Calculated properties

- trigonal CdHg$_{5}$Te$_{6}$ (P3m1): HSE12s calculated band gap 0.17 eV
- tetragonal FrK$_{2}$NbO$_{4}$ (I-42m), +3% shear strain between [110] and [001]: GGA-PBEsol calculated band gap 3.69 eV
- scheelite SrWO4 (I41/a), -2.4% biaxial strain in the (110) plane: GGA-PBEsol calculated band gap 4.23 eV
- orthorhombic Hf$_{4}$Fe$_{3}$Rh (Pmmm): DFT-LDA calculated band gap 0.00 eV
- triclinic C$_{6}$H$_{4}$ClBi$_{3}$ (P-1): HSE06+D3(BJ) calculated band gap 0.59 eV
- orthorhombic CdAl$_{2}$O$_{4}$ (Imma), +4.5% biaxial strain in the (001) plane: HSE calculated band gap 3.40 eV
- orthorhombic C$_{2}$N$_{2}$S$_{3}$ (Pnma): evGW@r²SCAN calculated band gap 5.45 eV
- tetragonal AlVO$_{4}$ (I4$_{1}$/amd): r²SCAN calculated band gap 3.19 eV